Simulation summary

r2SCAN gives PtIrGeSi (Pm) (+1.5% biaxial strain in the (010) plane) a longest center-to-vertex distance in the Pt coordination polyhedron of 3.063 angstrom and a lattice strain Δd/d<sub>0</sub> of the (010) planes of -1.450 %.
r2SCAN predicts that monoclinic Pt<sub>2</sub>Sn<sub>3</sub> (P2<sub>1</sub>/m) (-1.5% biaxial strain in the (010) plane) has a longest center-to-vertex distance in the Pt coordination polyhedron of 3.388 angstrom and a lattice strain Δd/d<sub>0</sub> of the (010) planes of 2.229 %.
r2SCAN predicts that monoclinic Ge<sub>3</sub>Pt<sub>4</sub>Si (Pm) (-1% biaxial strain in the (100) plane) has a longest center-to-vertex distance in the Pt coordination polyhedron of 3.071 angstrom and a lattice strain Δd/d<sub>0</sub> of the (100) planes of 1.087 %.
r2SCAN gives orthorhombic BMg<sub>2</sub>Pt<sub>4</sub> (Cmmm) (-2% biaxial strain in the (001) plane) a longest center-to-vertex distance in the Pt coordination polyhedron of 2.135 angstrom and a lattice strain Δd/d<sub>0</sub> of the (001) planes of 1.440 %.